DFT results

TaMnRh2 [I4/mmm]
functional: r2SCAN+SOC
magnetocrystalline anisotropy coefficient: -0.075 MJ/m³
magnetocrystalline anisotropy energy: -0.028 meV per magnetic atom

Pd9PtCu2 [P4/mmm]
functional: r2SCAN+SOC
magnetocrystalline anisotropy coefficient: -1.82 MJ/m³
magnetocrystalline anisotropy energy: -0.22 meV per magnetic atom

Sr6YCr(BO3)6 [R-3]
functional: r2SCAN+SOC
magnetocrystalline anisotropy coefficient: 0.0034 MJ/m³
magnetocrystalline anisotropy energy: 0.0082 meV per magnetic atom

Mn4Sb3Te [P-6m2]
functional: r2SCAN+SOC
magnetocrystalline anisotropy coefficient: -1.17 MJ/m³
magnetocrystalline anisotropy energy: -0.33 meV per magnetic atom

Cr3Fe [Cmmm]
functional: r2SCAN+SOC
magnetocrystalline anisotropy coefficient: 0.087 MJ/m³
magnetocrystalline anisotropy energy: 0.0070 meV per magnetic atom

D019 TiCo3 [P63/mmc]
functional: r2SCAN+SOC
magnetocrystalline anisotropy coefficient: -5.12 MJ/m³
magnetocrystalline anisotropy energy: -0.50 meV per magnetic atom

Cr8Fe [I4/mmm]
functional: r2SCAN+SOC
magnetocrystalline anisotropy coefficient: -0.055 MJ/m³
magnetocrystalline anisotropy energy: -0.0049 meV per magnetic atom

Na2MnSe3 [C2/m]
functional: r2SCAN+SOC
magnetocrystalline anisotropy coefficient: 0.12 MJ/m³
magnetocrystalline anisotropy energy: 0.095 meV per magnetic atom

Rb2KVF6 [C2/m]
functional: r2SCAN+SOC
magnetocrystalline anisotropy coefficient: 0.0026 MJ/m³
magnetocrystalline anisotropy energy: 0.0029 meV per magnetic atom

Ba2Mn2O5 [Pbam]
functional: r2SCAN+SOC
magnetocrystalline anisotropy coefficient: 0.087 MJ/m³
magnetocrystalline anisotropy energy: 0.034 meV per magnetic atom

FeRh3 [I4/mmm]
functional: r2SCAN+SOC
magnetocrystalline anisotropy coefficient: 0.088 MJ/m³
magnetocrystalline anisotropy energy: 0.030 meV per magnetic atom

KCaCrBr6 [P-31c]
functional: r2SCAN+SOC
magnetocrystalline anisotropy coefficient: -0.0087 MJ/m³
magnetocrystalline anisotropy energy: -0.016 meV per magnetic atom